crystal & symmetry & case & theory & remark & result \\
\hline
AgSn$_2$ & I4/mmm & - & DFT (PBEsol) & - & lattice parameter along the a axis 3.223 Å; cell length c 13.24 Å; crystallographic density D$_x$ 8.338 g cm⁻³; average distance from each atom to its closest neighbor 3.016 Å \\
Ba$_2$ZrTe$_4$ & I4/mmm & - & PET-OMat-S (machine-learned potential) & without LO-TO splitting & highest optical phonon frequency at Γ 181 cm-1 \\
FeCoGa$_2$ & Pmc2$_1$ & - & r2SCAN meta-GGA & - & DOS within ~0.2 eV of E$_F$ 0.544 states/eV per atom; spin polarization ratio near the Fermi energy -42.53 %; maximum local spin moment 2.651 μ_B \\
TaWCo & P3m1 & lattice parameters set to TaWMo values & DFT (PBEsol) & - & net spin moment 0.29 μB per atom \\
MoRu$_2$Al & Fm-3m & lattice parameters set to NbRu$_2$Al values & DFT (PBE) & - & elastic stiffness c44 95.01 GPa; isotropic Poisson ratio (VRH) 0.348; speed of sound (longitudinal, polycrystalline) 5.770 km s⁻¹; transverse elastic wave velocity in the polycrystal 2.783 km s⁻¹; Debye temperature Θ$_D$ from the average sound velocity 379.6 K \\
Hf$_5$CN$_4$ & I4/m & - & PET-OMat-S (machine-learned potential) & - & cell volume per atom 11.9 Å³ per atom \\
WMo$_2$VSe$_8$ & P-6m2 & biaxial ε$_∥$ = +0.5%, (0001) plane & rVV10 & - & DOS within ~0.4 eV of E$_F$ 0.174 states/eV per atom; spin polarization ratio near the Fermi energy -24.19 %; maximum local spin moment 0.820 μ_B \\
Ag$_2$Cu$_2$OS & Cmm2 & - & DFT (PBE) & - & cell volume per atom 19.1 Å³ per atom \\
KInHf2Se6 & Amm2 & - & DFT (PBEsol) & - & DOS within ~0.2 eV of E$_F$ 0.221 states/eV per atom \\
IrCo & P6$_3$/mmc & biaxial ε$_∥$ = +2.4%, (0001) plane & DFT (PBE) & not the ground state & lattice parameter along the a axis 2.732 Å; cell length c 8.293 Å; crystallographic density D$_x$ 15.56 g cm⁻³; average distance from each atom to its closest neighbor 2.605 Å; shortest Ir–neighbor distance in the first coordination shell 2.605 Å; distance from iridium to the furthest atom in its first coordination sphere 2.732 Å \\
beta-Ge$_3$N$_4$ & - & +2.4% [0001] uniaxial strain & DFT (PBE) & - & effective mass of electrons 0.22 m_0 \\
GeTe & - & 2D form & WC & without LO-TO splitting & highest optical phonon frequency at Γ 198 cm-1 \\
CdZn3S4 & P3m1 & - & DFT (PBEsol) & - & reciprocal of the direction-averaged inverse hole effective mass 0.544 m_0 \\
Co$_2$PtPd & Cmmm & without spin polarization & DFT (PBE) & - & cell volume per atom 13.0 Å³ per atom \\
BaAg$_2$Se$_2$ & P-3m1 & - & rSCAN & - & calculated band gap 0.96 eV \\
CaZnBiF & P4/nmm & - & DFT (PBEsol) & doubtful: the cell is unstable against strain in DFT & elastic stiffness c11 105.8 GPa; elastic stiffness c12 22.12 GPa; elastic stiffness c13 33.42 GPa; elastic stiffness c33 66.51 GPa; elastic stiffness c44 -29.70 GPa \\
Sr2MgWO6 & P4/mbm & - & PET-MAD-S 1.6+D3(BJ) (machine-learned potential) & - & ω$_{max}$(Γ) of the simulation cell 865.1 cm-1; ΔE relative to the I4/m configuration 205.7 meV per atom \\
CuAgInGaO$_4$ & P3m1 & - & SevenNet-0 (machine-learned potential) & - & Voigt–Reuss–Hill shear modulus 31.08 GPa; modulus of elasticity (Hill average) 86.30 GPa; elastic stiffness c11 163.5 GPa; elastic stiffness c12 88.67 GPa; elastic stiffness c13 93.43 GPa; elastic stiffness c33 344.7 GPa \\
CdBeSSe & P3m1 & - & PET-MAD-S 1.6+D3(BJ) (machine-learned potential) & - & cell volume per atom 20.6 Å³ per atom \\
BeCoCrO$_4$ & Pnma & - & r2SCAN meta-GGA & - & net spin moment 0.43 μB per atom \\
GeSiO$_4$ & P2$_1$ & - & DFT (PBEsol) & - & cell volume per atom 14.8 Å³ per atom \\
YSeH & P-6m2 & -1.2% [11-20] uniaxial strain & DFT (PBEsol) & - & cell volume per atom 15.8 Å³ per atom \\
Sr$_2$Ga$_3$Al$_5$ & P2 & under uniaxial strain of -3.6% in the [001] direction, other dimensions fixed & DFT (PBEsol) & - & average distance from each atom to its closest neighbor 2.697 Å; shortest Ga–neighbor distance in the first coordination shell 2.466 Å; distance from gallium to the furthest atom in its first coordination sphere 2.654 Å \\
t-HfO$_2$ & - & biaxial ε$_∥$ = +1%, (001) plane & SevenNet-0 (machine-learned potential) & - & strain energy per atom 3.869 meV per atom; ⟨σ$_∥$⟩ (tension positive) 5.448 GPa \\
Ga3AlAs2Bi2 & Pm & - & DFT (PBE) & - & DOS within ~0.2 eV of E$_F$ 0.090 states/eV per atom \\
Ag$_2$CrO$_4$ & Cmcm & - & DFT (PBEsol) & - & lowest zone-centre optic mode frequency (negative when imaginary) 30.12 cm-1 \\
TiZrSe$_3$Te & P2$_1$/m & lattice parameters set to HfZrSe$_3$Te values & PBE+D3(BJ) & - & average distance from each atom to its closest neighbor 2.649 Å; average of the 6 shortest interatomic distances from the Ti site 2.688 Å \\
WSeTe & - & 2D form, biaxial in-plane strain ε = +1.2% & DFT-LDA & - & strain energy per atom 3.542 meV per atom; mean normal membrane stress (tension positive) 1.571 N/m \\
Fe$_7$Co & Immm & biaxial ε$_∥$ = +1%, (001) plane & MEAM (force field) & - & cell volume per atom 11.8 Å³ per atom \\
In$_2$GaAlSe$_6$ & R3 & - & MACE-MPA-0 (machine-learned potential) & - & formation energy per atom -0.50 eV per atom \\
Cu$_2$CoSnSe$_4$ & Fmm2 & - & WC & - & DOS within ~0.4 eV of E$_F$ 0.500 states/eV per atom; maximum local spin moment 1.747 μ_B \\
Li$_2$MnCl$_4$ & Fmmm & +3% biaxial strain in (001), no Poisson relaxation & DFT (PBE) & - & average distance from each atom to its closest neighbor 2.539 Å; shortest Li–neighbor distance in the first coordination shell 2.619 Å; distance from lithium to the furthest atom in its first coordination sphere 2.653 Å \\